Simulation summary

## gas-phase dissociative electron attachment e⁻ + TeH(OSiMe3) → Te(OSiMe3)⁻ + H
r²SCAN-D4//ωB97X-D3(BJ) results
remark: not checked against measurements
thermochemical threshold Eth(0 K): 0.60 eV

## the gas-phase ion-pair formation e⁻ + RhH(PF3)4 → Rh(PF3)4⁺ + H⁻ + e⁻
B2GP-PLYP-D3(BJ)//ωB97X-D3(BJ) results
remark: not checked against measurements
thermochemical threshold Eth(0 K): 9.65 eV

## the gas-phase ion-pair formation e⁻ + Mo(C2H4)(CO)3 → Mo(CO)3⁻ + C2H4⁺ + e⁻
ωB97M-V//ωB97X-D3(BJ) results
remark: not checked against measurements
thermochemical threshold Eth(0 K): 10.40 eV

## reaction SiF₂ClI(g) + e⁻ → SiFClI(g) + F⁻(g)
ωB97M-V//ωB97X-D3(BJ) results
remark: not checked against measurements
thermochemical threshold Eth(0 K): 3.28 eV

## gas-phase DEA pathway from AcOH to the fragment anion CH₃⁻ and its neutral counterpart HOCO, parent molecule: acetic acid
PBE0-D3(BJ)//ωB97X-D3(BJ) results
remark: not checked against measurements
thermochemical threshold Eth(0 K): 4.06 eV

## gas-phase ion-pair formation e⁻ + HfCp(OH)3 → Hf(OH)3⁺ + Cp⁻ + e⁻
r²SCAN-D4//ωB97X-D3(BJ) results
remark: not checked against measurements
thermochemical threshold Eth(0 K): 8.73 eV

## gas-phase dissociative ionization e⁻ + TiCpBr3 → TiBr3 + Cp⁺ + 2 e⁻
B2GP-PLYP-D3(BJ)//ωB97X-D3(BJ) results
remark: not checked against measurements
thermochemical threshold Eth(0 K): 11.84 eV

## SiFBr₂⁻ formation by electron attachment to gas-phase SiFBr₂I with loss of a neutral iodine atom
ωB97M-V//ωB97X-D3(BJ) results
remark: not checked against measurements
thermochemical threshold Eth(0 K): 0.00 eV